With RPBE, we obtain for H diffusion along the Σ13 (31-40)[0001] symmetric tilt grain boundary in hcp Ru (remark: the same calculation in r2SCAN missed its lab check) a migration activation energy E_m of the H interstitial along [0001] of 0.20 eV and a migration activation energy E_m of the H interstitial along [5-720] of 0.72 eV.

With r2SCAN, we obtain for H diffusion along the coincidence interface of W(001) with TiN(001) (8:9 coincidence cell, rotation angle 45°, TiN strained by -0.2% and -0.2%) (remark: this method missed its lab check; an idealized interface) a migration activation energy E_m of the H interstitial along [010] of 0.52 eV and a migration activation energy E_m of the H interstitial along [-100] of 0.52 eV.